Simulation summary

r2SCAN+rVV10 run on bismuth triazide (Bi(N3)3) in P-1, no. 2 finished: ΔHf = 0.53 eV per atom
r²SCAN run on CsCuH4 in P4/mmm, no. 123 finished: ΔHf = 0.05 eV per atom
r²SCAN run on Na4Ni2O5 in C2, no. 5 finished: ΔHf = -1.26 eV per atom
r2SCAN+U run on Ba2NiO6Re in Fm-3m, no. 225 finished: ΔHf = -2.40 eV per atom
r²SCAN run on ordered Zr0.5Ti0.5Cu in Fm-3m, no. 225 finished: ΔHf = -0.10 eV per atom
GGA-PBE run on AsLiNa2 in Cmcm, no. 63 finished: ΔHf = -0.47 eV per atom
r2SCAN+D4 run on BLiO4Si in I-4, no. 82 finished: ΔHf = -2.80 eV per atom
r²SCAN run on Ag2Gd3In in P-3m1, no. 164 finished: ΔHf = -0.37 eV per atom